| formula | space group | functional | remark | result |
|---|---|---|---|---|
| C₇H₆CuIN₄ | C2 | r2SCAN with spin–orbit coupling | The undoped crystal's own electrons and holes change the coefficient by 10 μV/K or more up to 10¹⁸ per cm³ at 900 K, and the second set's often at heavier doping and lower temperature too. Those values hang on the gap, and on giving electrons and holes the same relaxation time. r2SCAN usually makes a gap too narrow. HSE06 gives these bands a gap of 2.79 eV; The holes are so heavy that they may hop rather than move in bands, which the calculation assumes | undoped Seebeck coefficient at 900 K -326 μV K⁻¹ |
| TmMgSn | I4/mmm | r2SCAN with spin–orbit coupling | The undoped crystal's own electrons and holes change the coefficient by 10 μV/K or more up to 10²⁰ per cm³ at 300 K, up to 10²¹ at 600 K and up to 10²¹ at 900 K, and the second set's often at heavier doping and lower temperature too. Those values hang on the overlap, and on giving electrons and holes the same relaxation time. r2SCAN can close a real gap. In the DFT code and without spin-orbit coupling, HSE06 gives these bands no gap | intrinsic Seebeck coefficient along the a axis at 300 K 7 μV K⁻¹; intrinsic Seebeck coefficient along the a axis at 600 K 6 μV K⁻¹; intrinsic Seebeck coefficient along the a axis at 900 K 6 μV K⁻¹; undoped c-axis Seebeck coefficient at 300 K -2 μV K⁻¹; undoped c-axis Seebeck coefficient at 600 K -8 μV K⁻¹; undoped c-axis Seebeck coefficient at 900 K -13 μV K⁻¹ |
| beta-zirconium(II) iodide | - | r2SCAN with spin–orbit coupling | The undoped crystal's own electrons and holes change the coefficient by 10 μV/K or more up to 10¹⁸ per cm³ at 300 K, up to 10²⁰ at 600 K and up to 10²⁰ at 900 K, and the second set's often at heavier doping and lower temperature too. Those values, of which some even have their sign reversed, hang on the gap, and on giving electrons and holes the same relaxation time. r2SCAN usually makes a gap too narrow. HSE06 gives these bands a gap of 0.65 eV | undoped Seebeck coefficient at 300 K -2 μV K⁻¹; undoped Seebeck coefficient at 600 K -23 μV K⁻¹; undoped Seebeck coefficient at 900 K -35 μV K⁻¹ |
| Mg₃AsN | P4/mbm | r2SCAN with spin–orbit coupling | - | undoped Seebeck coefficient at 900 K -492 μV K⁻¹ |